Computed values

MgCoO2 (space group P3m1) / GGA-PBEsol / formation energy from the elements -1.6 eV atom⁻¹
LiAuCuTl (space group F-43m) / PET-OMat-S (machine-learned potential) / formation energy from the elements -0.2 eV atom⁻¹
AgZn2InTe4 (space group I-42m) / SevenNet-0 (machine-learned potential) / formation energy from the elements -0.4 eV atom⁻¹
LuCuBiI (space group P3m1) / GGA-PBEsol / formation energy from the elements -0.2 eV atom⁻¹
CaTaCo5Ni5 (space group Cmm2) / LDA / formation energy from the elements 0.1 eV atom⁻¹
RhCoPt2 (space group C2/m) / r²SCAN (remark: doubtful: it includes the strain energy of another functional's geometry) / formation energy from the elements 0.0 eV atom⁻¹
rutile MgF2 (space group P42/mnm) / GGA-PBEsol / formation energy from the elements -3.6 eV atom⁻¹; vs observed: formation enthalpy = -3.82 eV/atom (298 K)
MgCdZn4O6 (space group P3m1) / GGA-PBEsol / formation energy from the elements -1.6 eV atom⁻¹
Bi2O3 (space group P4_2/mcm) / PBE+D3(BJ) (remark: doubtful: it includes the strain energy of another functional's geometry) / formation energy from the elements -1.1 eV atom⁻¹; vs observed: Bi2O3 (P21/c): formation enthalpy = -573.9 kJ/mol
MgZn3Se4 (space group Cm) / GGA-PBE / formation energy from the elements -0.8 eV atom⁻¹
SnZnO2 (space group P4mm) / SevenNet-l3i5 (machine-learned potential) (remark: doubtful: it includes the strain energy of another functional's geometry) / formation energy from the elements -1.1 eV atom⁻¹
GeSiO4 (space group Pnc2) / r²SCAN / formation energy from the elements -2.3 eV atom⁻¹